DFT results

r²SCAN predicts that MgRuO₄H₂ [P6₃/m] has a modulus of rigidity of 33 GPa and an elastic modulus (E) of 84 GPa.
r²SCAN predicts that AlAgP₂S₆ [C2] has a modulus of rigidity of 15 GPa and an elastic modulus (E) of 38 GPa.
GGA-PBEsol predicts that half-Heusler SnAuSc has a modulus of rigidity of 50 GPa and an elastic modulus (E) of 128 GPa.
r²SCAN+rVV10 predicts that Cd₉Te₇Se₂ [P4̄m2] has a modulus of rigidity of 13 GPa and an elastic modulus (E) of 36 GPa.
GGA-PBEsol gives SnNi₂Nd₂ [Immm] a modulus of rigidity of 26 GPa and an elastic modulus (E) of 70 GPa.
GGA-PBEsol predicts that Pt₂Y₄N [Fd3̄m] has a modulus of rigidity of 53 GPa and an elastic modulus (E) of 138 GPa.
r²SCAN gives AlZrHf₂C₂ [P6₃/mmc] a modulus of rigidity of 126 GPa and an elastic modulus (E) of 299 GPa.
r²SCAN predicts that KAuIn3Pb [Cmcm] has a modulus of rigidity of 19 GPa and an elastic modulus (E) of 49 GPa.
r²SCAN+rVV10 predicts that BeKSb [P4/nmm] has a modulus of rigidity of 17 GPa and an elastic modulus (E) of 44 GPa.
r²SCAN gives PdRuSc₂ [Pmma] a modulus of rigidity of 59 GPa and an elastic modulus (E) of 155 GPa.
GGA-PBEsol gives Al₆AgLa₁₁B₆₀ [P4/mmm] a modulus of rigidity of 115 GPa and an elastic modulus (E) of 278 GPa.
r²SCAN+U predicts that CaFe₂WSbP₆O₂₄ [P1] has a modulus of rigidity of 50 GPa and an elastic modulus (E) of 119 GPa.
r²SCAN predicts that ZnTa₃N [Cmcm] has a modulus of rigidity of 106 GPa and an elastic modulus (E) of 278 GPa.
r²SCAN predicts that ScGd₇Si₆O₂₄ [R3] has a modulus of rigidity of 60 GPa and an elastic modulus (E) of 151 GPa.
r²SCAN predicts that MoTi₄Sc₃N₈ [R3̄m] has a modulus of rigidity of 182 GPa and an elastic modulus (E) of 444 GPa.
r²SCAN predicts that Ru₅Nb₂SiB₂ [P4/mbm] has a modulus of rigidity of 164 GPa and an elastic modulus (E) of 416 GPa.
r²SCAN predicts that Th₂NaS₃ [P6₃/mmc] has a modulus of rigidity of 30 GPa and an elastic modulus (E) of 79 GPa.
r²SCAN gives BiAc₂O₂ [I4/mmm] a modulus of rigidity of 29 GPa and an elastic modulus (E) of 75 GPa.
r²SCAN predicts that W3Ni4Pt2 [P21/m] has a modulus of rigidity of 102 GPa and an elastic modulus (E) of 274 GPa.
r²SCAN+rVV10 gives PrCsF₄ [Pnma] a modulus of rigidity of 28 GPa and an elastic modulus (E) of 73 GPa.
r²SCAN+U gives Ca3FeAlSi3O12 [Ia-3] a modulus of rigidity of 98 GPa and an elastic modulus (E) of 244 GPa.
r²SCAN predicts that Zn₅Ag₇La [Imm2] has a modulus of rigidity of 25 GPa and an elastic modulus (E) of 69 GPa.
r²SCAN predicts that Al₁₆Zn₈Li₁₆Se₃₇S₂ [P1] has a modulus of rigidity of 20 GPa and an elastic modulus (E) of 52 GPa.
r²SCAN predicts that Ti₂HfN₃ [Immm] has a modulus of rigidity of 180 GPa and an elastic modulus (E) of 444 GPa.
r²SCAN predicts that Al₃CuNi₂ [Cmmm] has a modulus of rigidity of 80 GPa and an elastic modulus (E) of 205 GPa.
r²SCAN+rVV10 predicts that In₂CuKS₄ [I4̄2m] has a modulus of rigidity of 9.1 GPa and an elastic modulus (E) of 25.8 GPa.
r²SCAN gives Sn₄FeCr [I422] a modulus of rigidity of 50 GPa and an elastic modulus (E) of 121 GPa.
r²SCAN+rVV10 gives LiLa3GeS7 [P63] a modulus of rigidity of 35 GPa and an elastic modulus (E) of 90 GPa.
r²SCAN+rVV10 predicts that ScYSb [P4/nmm] has a modulus of rigidity of 48 GPa and an elastic modulus (E) of 119 GPa.
r²SCAN predicts that Pd₇Te [Fm3̄m] has a modulus of rigidity of 26 GPa and an elastic modulus (E) of 73 GPa.
r²SCAN gives Si₃₉BC₃₉As [P1] a modulus of rigidity of 198 GPa and an elastic modulus (E) of 458 GPa.
r²SCAN+rVV10 predicts that IrPt4Cu9Ga2 [I4/mmm] has a modulus of rigidity of 71 GPa and an elastic modulus (E) of 192 GPa.